The reaction Hf* + NbCl5(g) → [1 Nb in Hf's place, with 1 Cl adsorbed]* + HfCl4(g) at a top Hf atom (originally bonded to 6 O) on clean monoclinic HfO2(-111) surface (1.31 nm² cell) was studied in r2SCAN+rVV10 (remark: not checked against measurements), where its conversion-step reaction energy (negative = exothermic) equals -1.10 eV.